Computed values

At the r2SCAN+rVV10 level, Ru(0001) with O preadsorbed in 25% of the hcp hollows (2×2) after an uptake of 15.9 × 10¹⁴ Cl atoms/cm² (1.01 nm^2 surface supercell) (remark: a rebuilt layer, which a real surface needn't reach; this method missed its lab check on level shifts) shows a change in work function from the unmodified surface of 1.07 eV.